First-principles data

clean Ru(0001) surface, band of the Ru-O stretch of O bonded to Mo and Ru (mixed with the Mo-Cl stretch of Cl bonded to Mo; the higher in wavenumber of 2 such; one mode per cell) at the reacting site before the step MoO2Cl* → MoO2* + Cl* (earlier: MoO2Cl2 dissociates at its bond to Cl), cell area 1.0 nm² by rev-vdW-DF2 → mean length of the stretching bonds 2.074 Å
amorphous SiO2 surface with 4.1 OH groups per nm², band of the O-H stretch of hydrogen-bonded OH bonded to Si (the lower in wavenumber of 2 such; one mode per cell) at the reacting site before the step O-H* + Si(nPr)(OMe)3 → O-Si(OMe)3* + C3H8, cell area 1.5 nm² by GGA-PBEsol (remark: one small patch, and a learned potential made the glass) → mean length of the stretching bonds 1.000 Å